At the r²SCAN+rVV10 level, the band of the O-H stretch of weakly hydrogen-bonded OH bonded to Si (the lower in wavenumber of 2 such; one mode per cell) at the reacting site before the step O-SiMe3* + MoO2Cl2 → O-MoO2Cl* + SiMe3Cl (earlier: SiMe3(NMe2) binds at O-H and loses NMe2 as HNMe2) on (101) surface of α-cristobalite SiO2 with 4.9 Q³ silanols/nm² (1.6 nm² cell) shows a mean length of the bonds involved in the stretch of 0.968 Å, a Cartesian IFC between the bonded atoms in the bond direction of 47.1 eV/Å² and a H-bond length d(H···O) of 2.34 Å.